DFT results

SrSeO4 [I41/a, tetragonal], (0 0 1) surface, thickness t = 9.1 Å / HSE03 / calculated lowest direct band-gap energy E_dir 5.510 eV
La2BiTe [R-3m, rhombohedral], (11-20) surface, thickness t = 4.6 Å / optB88-vdW (remark: doubtful: it includes the strain energy of another functional's geometry) / E_surf 0.84 J m⁻²
Fe8CoRhPt2 [C2/m, monoclinic] / LDA / net spin moment 2.12 Bohr magnetons per atom
Cs3MnCl5 [I4/mcm, tetragonal] / LDA / maximum atom-resolved spin moment 4.689 μB